Formula	Case	Method	Nearest-neighbour C–Mo spacing (minimum) [angstrom]	Q_Bader of solute C [e]	Voronoi volume of the carbon solute atom [Å3]
C at an interstitial position in the asymmetric Σ33 interface between (-2 -13 5)- and (-3 -3 2)-faced bcc Mo grains, 33.6° misorientation	position 8 in the MLIP stability order of 76 sites (most stable = 1), coverage of 0.72 solute atoms per nm²	r2SCAN meta-GGA	2.07	-1.45	10.6